With a mean-field microkinetic model on r2SCAN+rVV10//rev-vdW-DF2 (worse than guessing on published processes), we obtain for thermal ALD of Rh on Rh(211) from Rh(C2H4)2(acac), then O2, then H2 (doses: 10 Pa for 2 s then 100 Pa for 10 s then 100 Pa for 10 s, with 5 s purges, acac: acetylacetonate) (remark: this model missed its lab check; every site acts as a step edge in the model; the model has no sink for the precursor's carbon, so any that stays limits growth; saturation is unsure, as dense layers rebuild the surface; the slab's lower magnetic state isn't used; self-limited growth) a net growth per cycle (GPC) of Rh at 200 °C of 2.2 atoms/nm², a net growth per cycle (GPC) of Rh at 300 °C of 2.0 atoms/nm² and a net growth per cycle (GPC) of Rh at 400 °C of 2.0 atoms/nm².